Q: What does HSE06 hybrid DFT give for a native O interstitial in Sr<sub>2</sub>Ge<sub>3</sub>O<sub>8</sub> (C2/m)?
A: The (+2/+1) thermodynamic transition level above the valence band edge is 0.66 eV, the (+2/+1) thermodynamic transition level below the conduction band edge is 4.00 eV, the (+1/0) thermodynamic transition level above the valence band edge is 1.11 eV, the (+1/0) thermodynamic transition level below the conduction band edge is 3.56 eV, the (0/−2) thermodynamic transition level above the valence band edge is 3.18 eV and the (0/−2) thermodynamic transition level below the conduction band edge is 1.48 eV.

Q: What does HSE06 hybrid DFT give for N incorporated on the O sublattice next to C incorporated on the O sublattice in α-Al<sub>2</sub>O<sub>3</sub> (remark: the host may rearrange around C_O–N_O(+3))?
A: The μ<sub>spin</sub>(q = +3) is 0 Bohr magnetons.

Q: What does r2SCAN meta-GGA give for a neutral B vacancy in calcite-type ScBO3 (R-3c) (B-rich)?
A: The formation energy before geometry optimization is 11.37 eV and the change in net magnetisation is 1 Bohr magnetons.

Q: What does r²SCAN with HSE06 band edges give for Ga incorporated on the Ge sublattice in krieselite (Al<sub>2</sub>GeO<sub>4</sub>F<sub>2</sub>) (remark: further charges may be stable)?
A: The PL FWHM (300 K, electron capture, initial charge 0) is 0.82 eV.

Task: estimate the r2SCAN meta-GGA result for the random-alloy phase of SrRu<sub>0.25</sub>Zr<sub>0.75</sub>O<sub>3</sub> (Pnma).
Answer: mean nearest-neighbour Zr–O distance 2.09 Å and mean nearest-neighbour Ru–O distance 2.01 Å

Q: What does r²SCAN with HSE06 band edges give for F incorporated on the O sublattice in Te<sub>2</sub>O<sub>5</sub> (P2<sub>1</sub>) (2a site at (0.12, 0.35, 0.49))?
A: The (+1/−1) thermodynamic transition level above the valence band edge is 2.60 eV and the (+1/−1) thermodynamic transition level below the conduction band edge is 0.56 eV.

Q: What does r2SCAN meta-GGA give for the (101) surface of KNaGdNbO5 (P4/nmm) (ending in half a plane of Na over 2 O)?
A: The half the trace of the surface stress tensor (tensile positive) is 0.2 N/m.

Task: estimate the r²SCAN+rVV10 with HSE06 band edges result for a vacant tin site (Va_Sn) in La3CuSnSe7 (P6_3, no. 173) (at the allowed chemical potentials that minimize its formation energy) (remark: further charges may be stable).
Answer: formation energy for E<sub>F</sub> in the middle of the band gap 2.41 eV

Task: estimate the r²SCAN+rVV10 result for the (100) surface of Ca4GeSe5 (I4) (ending in GeSe over CaSe, from the bulk band edges).
Answer: ionization potential 5.22 eV

Q: What does r²SCAN+rVV10 with HSE06 band edges give for Ga<sub>4</sub>AlSb<sub>5</sub> (gallium aluminum antimonide) (R3m)?
A: The p-type doping limit above the VBM is -0.79 eV and the depth of the n-type pinning level below E<sub>C</sub> is -0.15 eV.

Task: estimate the HSE06 hybrid DFT result for the F interstitial in 4H-SiC.
Answer: (+1/−1) thermodynamic transition level above the valence band edge 0.97 eV and (+1/−1) thermodynamic transition level below the conduction band edge 2.18 eV

Task: estimate the r2SCAN meta-GGA result for the intermetallic YMg<sub>11</sub>Pd (021) surface (C2/m) (YMg<sub>4</sub>-terminated, with Mg beneath).
Answer: electron work function 3.84 eV